DFT results

At the r2SCAN+rVV10 level, trigonal ditantalum nitride (11-2-1)/hexagonal niobium nitride (10-10) shows a separation work of 4.33 J/m^2, a shortest interatomic distance across the interface of 2.01 angstrom and a CPD of -1.32 eV.
At the r2SCAN+rVV10 level, Pnma PtSi(011) on R-3m Ba3V2O8(0001) shows a shortest interatomic distance across the interface of 1.70 angstrom and an interfacial dipole shift of 3.88 eV.
At the r2SCAN+rVV10 level, cubic lanthanum hafnate (110)/cubic carbon(110) shows a shortest interatomic distance across the interface of 1.38 angstrom.
At the r2SCAN+rVV10 with HSE06 band edges level, tetragonal copper cadmium germanium selenide (001) with a trigonal titanium disulfide (0001) overlayer shows a band offset VBM(TiS2) − VBM(Cu2CdGeSe4) of 0.161 eV and a band offset CBM(TiS2) − CBM(Cu2CdGeSe4) of -0.0522 eV.